{"formula": "the gas-phase dissociative ionization e⁻ + GaMeI2 → GaI2⁺ + CH3 + 2 e⁻", "xc": "PBE0-D3(BJ)//ωB97X-D3(BJ)", "remark": "not checked against measurements", "thermochemical threshold energy at 0 K [eV]": 10.30}
{"formula": "the gas-phase dissociative electron attachment e⁻ + Fe(OH)(Me-amd) → Fe(Me-amd)⁻ + OH", "case": "Me-amd: N,N'-dimethylacetamidinato", "xc": "B2GP-PLYP-D3(BJ)//ωB97X-D3(BJ)", "remark": "not checked against measurements", "thermochemical threshold energy at 0 K [eV]": 4.47}
{"formula": "gas-phase DEA reaction BF(OH)₂ + e⁻ → B(OH)₂ + F⁻", "xc": "CCSD(T)//ωB97X-D3(BJ)", "remark": "not checked against measurements", "thermochemical threshold energy at 0 K [eV]": 3.89}
{"formula": "the gas-phase dissociative ionization e⁻ + ZrCl4(OMe2) → ZrCl3(OMe2)⁺ + Cl + 2 e⁻", "xc": "ωB97M-V//ωB97X-D3(BJ)", "remark": "not checked against measurements", "thermochemical threshold energy at 0 K [eV]": 10.69}
{"formula": "gas-phase dissociative ionization e⁻ + nacnac → CH3NC(CH3)CHC(CH3)NCH2⁺ + H + 2 e⁻", "case": "parent molecule: the neutral radical of the N,N'-dimethyl-2,4-pentanediiminato ligand", "xc": "PBE0-D3(BJ)//ωB97X-D3(BJ)", "remark": "not checked against measurements", "thermochemical threshold energy at 0 K [eV]": 9.41}
{"formula": "electron-impact fragmentation of B(SH)₃ gas into the positive ion B(SH)₂⁺ and the negative ion SH⁻", "xc": "B2GP-PLYP-D3(BJ)//ωB97X-D3(BJ)", "remark": "not checked against measurements", "thermochemical threshold energy at 0 K [eV]": 8.97}
{"formula": "gas-phase DEA reaction Si₂HCl₅ + e⁻ → Si(SiCl₃)Cl₂ + H⁻", "case": "parent molecule: pentachlorodisilane", "xc": "CCSD(T)//ωB97X-D3(BJ)", "remark": "not checked against measurements", "thermochemical threshold energy at 0 K [eV]": 3.05}
{"formula": "gas-phase dissociative ionization e⁻ + CoCl(tmeda) → Co(tmeda) + Cl⁺ + 2 e⁻", "case": "tmeda: tetramethylethylenediamine", "xc": "B2GP-PLYP-D3(BJ)//ωB97X-D3(BJ)", "remark": "not checked against measurements; a ground state's spin is unsure; an electronic state is unsure", "thermochemical threshold energy at 0 K [eV]": 18.49}
{"formula": "gas-phase dissociative ionization e⁻ + InMe(NCO) → InMe + NCO⁺ + 2 e⁻", "xc": "CCSD(T)//ωB97X-D3(BJ)", "remark": "not checked against measurements", "thermochemical threshold energy at 0 K [eV]": 14.25}
{"formula": "gas-phase dissociative electron attachment e⁻ + MoCp2H2 → MoCp2H⁻ + H", "xc": "ωB97M-V//ωB97X-D3(BJ)", "remark": "not checked against measurements", "thermochemical threshold energy at 0 K [eV]": 2.19}
{"formula": "the gas-phase dissociative ionization e⁻ + AlH3(AsH3) → AlH3 + AsH3⁺ + 2 e⁻", "xc": "ωB97M-V//ωB97X-D3(BJ)", "remark": "not checked against measurements", "thermochemical threshold energy at 0 K [eV]": 10.13}
{"formula": "gas-phase EI fragmentation pathway InBrI + e⁻ → InBr + I⁺ + 2e⁻", "xc": "ωB97M-V//ωB97X-D3(BJ)", "remark": "not checked against measurements", "thermochemical threshold energy at 0 K [eV]": 11.15}
{"formula": "the gas-phase dissociative electron attachment e⁻ + MoClI → MoCl⁻ + I", "xc": "ωB97M-V//ωB97X-D3(BJ)", "remark": "not checked against measurements; a ground state's spin is unsure", "thermochemical threshold energy at 0 K [eV]": 1.44}
{"formula": "gas-phase ion-pair formation e⁻ + Ge(NMe2)2 → Ge(NMe2)⁺ + NMe2⁻ + e⁻", "xc": "r2SCAN-D4//ωB97X-D3(BJ)", "remark": "not checked against measurements", "thermochemical threshold energy at 0 K [eV]": 8.86}
{"formula": "gas-phase dissociative ionization e⁻ + GeCl2(SMe2) → GeCl2⁺ + Me2S + 2 e⁻", "xc": "r2SCAN-D4//ωB97X-D3(BJ)", "remark": "not checked against measurements", "thermochemical threshold energy at 0 K [eV]": 10.88}
{"formula": "gas-phase dissociative electron attachment e⁻ + Ru(EtCp)2 → Ru(EtCp)⁻ + EtCp", "xc": "B2GP-PLYP-D3(BJ)//ωB97X-D3(BJ)", "remark": "not checked against measurements; a ground state's spin is unsure", "thermochemical threshold energy at 0 K [eV]": 5.82}